Calculated properties

Within r2SCAN+D3(BJ)-ATM, the neutral hafnium vacancy in Hf2ZrSe6 (R-3) (supercell size: 36 atoms) (remark: doubtful: the moment doesn't fit the electron count, so bands are partly filled on this k-mesh) is found to have a net spin magnetisation per cell of 1.72 μ_B and a maximum atom-resolved spin moment of 0.169 μ_B.

Within GGA-PBE, the (100) surface of Ga5AsSb4 (I-4m2) (6.5 Å film) is found to have a mean nearest-neighbour distance of 2.629 Å, a z_max − z_min of the slab's atomic positions of 4.931 Å and a shortest interatomic distance of 2.486 Å.

pyrochlore La2Ti2O7 (Fd-3m) was studied in r2SCANh, where its calculated maximum bandgap in the neighbourhood of the Fermi energy equals 4.054 eV and its calculated highest occupied to lowest unoccupied eigenvalue gap equals 4.054 eV. Experiment gives La2Ti2O7 (monoclinic perovskite, P21) a band gap of 3.8 eV.

Within GGA-PBEsol, the (11-20) surface of HfTaSi2 (R-3m) (3.7 Å film) is found to have an electron work function of 4.34 eV.

tantalum disilicide (I4/mmm) was studied in GGA-PBEsol, where its E_f equals -0.51 eV atom⁻¹. As measured, TaSi2 (P6222) has a formation enthalpy of -27.9 kcal/mol (298 K).

Within PBE+D3, Au substituting for Cd in CdZn2S3 (I-4m2) (1 in 5) (remark: doubtful: the moment doesn't fit the electron count, so bands are partly filled on this k-mesh) is found to have a calculated maximum bandgap in the neighbourhood of the Fermi energy of 1.456 eV and a calculated highest occupied to lowest unoccupied eigenvalue gap of 0.000 eV.

A sheet of ordered Hf0.5Ti0.5S0.5Se1.5 (Pm) (thickness 1 layer) was studied in PBE+D3(BJ), where its electron work function equals 5.33 eV.

Within LDA, a sheet of ordered GeS0.5Se0.5 (P21/m) (layer count 2) is found to have an electron affinity (EA) of 3.74 eV.

The (11-20) surface of MgCd2Te3 (P3m1) (7.0 Å film) was studied in HSE06@PBE, where its ionization energy equals 5.87 eV.

In substituting for Mo in WMoS4 (R3m) (1 in 4) was studied in WC (remark: doubtful: it includes the strain energy of another functional's geometry), where its substitution energy E_sub equals 5.63 eV.

Within r²SCAN, ordered K0.75Li0.25 (Fm-3m) is found to have an atomic volume of 59.2 Å^3/atom.

An antimony substitutional on molybdenum in 2H-molybdenum(IV) sulfide (12.5% Sb doping) was studied in rev-vdW-DF2, where its a equals 3.253 Å, its lattice parameter c equals 12.15 Å, its avg. dopant–NN distance (6 neighbors) equals 2.542 Å and its volumetric strain based on volume per atom equals 3.948 %.

The (111) surface plane of Sr2CoH6 (Fm-3m) (slab thickness = 12.9 Å) was studied in GGA-PBE, where its z_max − z_min of the slab's atomic positions equals 10.60 Å and its shortest interatomic distance equals 1.606 Å.

Within GGA-PBEsol, CoAg (P-6m2) (remark: without LO-TO splitting) is found to have a highest phonon wavenumber at q = 0 (without LO–TO splitting) of 229 cm⁻¹.

Within r²SCAN, an indium substitutional on silicon (site 1 of 5) in ordered WGe0.25Si1.75 (Amm2) (on 1 of 21 sublattice sites) is found to have a substitution energy E_sub of 2.22 eV.

Within PBE+D3, the (11-20) surface plane of PbSiC2 (R3m) (slab thickness = 8.5 Å) (remark: doubtful: it includes the strain energy of another functional's geometry) is found to have a γ_surf of 1.36 J/m^2.

In4Te2SeS (Cm) was studied in rev-vdW-DF2, where its E_f equals -0.38 eV atom⁻¹.

A (11-20) film of KO3Br (about 12 Å thick, with selenium in place of the outermost oxygen) was studied in r²SCAN, where its electron affinity (EA) equals 3.44 eV.

The (100) surface plane of In2NAs (Pmn21) (slab thickness = 5.8 Å) was studied in PBE+D3(BJ), where its ionization energy equals 5.11 eV.

YAlGaN3 (Cc) was studied in PET-OMat-S (machine-learned potential), where its shear sound speed (polycrystalline) equals 3.789 km/s and its elastic-constant Debye temperature TD equals 535.2 K.

ordered Cs0.5K0.5PbBr3 (Amm2) was studied in PET-MAD-S 1.6 (machine-learned potential), where its atomic volume equals 39.7 Å^3/atom.

Within SCAN, the (11-20) surface of InAl2Sb3 (P3m1) (9.0 Å film) is found to have an electron affinity (EA) of 4.00 eV.

The (0001) surface of Ni9Al2Ge (P-3m1) (18.3 Å film) was studied in GGA-PBEsol (remark: doubtful), where its density of electronic states g(E) within roughly 0.2 eV on either side of the Fermi level equals 1.101 states/eV per atom and its spin polarisation of the electronic states near the Fermi level equals -28.70 %.

Within GGA-PBE, the neutral silicon vacancy in HP3-silicon(IV) sulfide (30-atom cell, Si-rich growth conditions) is found to have a formation energy E_f of 4.13 eV.